a-In-Ga-O (cation ratio In:Ga = 3:1), In atom (neighbours O at 2.09, 2.16, 2.20, 2.27, 2.27 and 2.27 Å; nearest metal Ga at 3.25 Å; 5.6 Å from the defect) at an O vacancy holding one H (charge 0; as H on metal; the missing O was bonded to 2 In and 1 Ga; nearest metals In at 2.0 Å, Ga at 2.2 Å, Ga at 2.9 Å, In at 3.3 Å and In at 3.6 Å)
functional: LAK on r2SCAN geometries
remark: not checked against measurements; a learned potential made the glass; it may ionize in a larger cell; the isotropic part lacks core polarization; this form is never the stable one in HSE06
isotropic part of the ¹¹⁵In hyperfine tensor: 133 MHz
weakest principal hyperfine coupling to the indium-115 nucleus: 131 MHz
¹¹⁵In hyperfine coupling tensor principal component (intermediate in magnitude): 132 MHz
largest-magnitude principal value of the ¹¹⁵In hyperfine tensor: 136 MHz

a-In-Zn-O (cation ratio In:Zn = 1:1), In atom (neighbours O at 2.07, 2.08, 2.12, 2.14 and 2.18 Å; nearest metal Zn at 3.00 Å; 4.43 Å from the defect) at an O vacancy holding one H (charge 0; as H on metal; the missing O was bonded to 2 In and 1 Zn; nearest metals Zn at 1.9 Å, In at 2.1 Å, In at 2.9 Å, In at 3.2 Å and In at 3.4 Å)
functional: r2SCAN
remark: not checked against measurements; a learned potential made the glass; it may ionize in a larger cell; this method's Ga and In couplings were 30 to 70% too small in two measured radicals; the isotropic part lacks core polarization; this form is never the stable one in HSE06
isotropic part of the ¹¹⁵In hyperfine tensor: 133 MHz
weakest principal hyperfine coupling to the indium-115 nucleus: 130 MHz
¹¹⁵In hyperfine coupling tensor principal component (intermediate in magnitude): 130 MHz
largest-magnitude principal value of the ¹¹⁵In hyperfine tensor: 139 MHz